DFT results

Compound; Symmetry; Method; Vibrational frequency with the highest IR intensity [1/cm]; Infrared intensity I_IR of the strongest IR-active phonon [km/mol]; Summed IR intensity ΣI_IR [km/mol]; Highest LO frequency of the IR-active modes [1/cm]
Ba₃Sc₂O₆; I4/mmm; r²SCAN; 297; 4071; 9333; 681
Ho₃TaO₇; C222₁; r²SCAN; 292; 1719; 11407; 899
Sr₃Cr(BO₃)₃; R-3; r²SCAN+U and HSE06; 1189; 4120; 12658; 1346
SrCa₃Ge₂; Pmc2₁; r²SCAN; 103; 271; 2058; 225
BaSn(AsO4)2; C2/m; r²SCAN; 773; 1721; 6887; 950
Ba5OSe4; I4; r²SCAN+rVV10 and r²SCAN; 42; 695; 2968; 301
cesium fluorosulfate; P2₁/c; r²SCAN; 1280; 666; 2108; 1334
CaZnSi₃O₈; P-1; r²SCAN; 923; 1225; 9121; 1216
WMo3Se2S6; P-6m2; r²SCAN+rVV10 and r²SCAN; 294; 99.1; 201; 467
Cs₂NaVO₄; P2₁/m; r²SCAN; 787; 954; 3454; 876
α-KMo₂O₂(PO₄)(P₂O₇); -; r²SCAN+U and HSE06; 982; 3644; 16126; 1259
Sr₃Ta₂O₈; C2/c; r²SCAN; 286; 1287; 9470; 778
RbEuO₂; R-3m; PBEsol+U; 225; 2068; 2666; 481
TaSb3O8; Pc; r²SCAN; 310; 1487; 15545; 883
alpha-vanadia; Pmmn; r²SCAN+rVV10 and r²SCAN; 500; 4128; 12110; 1104
celsian-type BaAl₂Ge₂O₈; -; r²SCAN; 832; 1389; 7625; 1004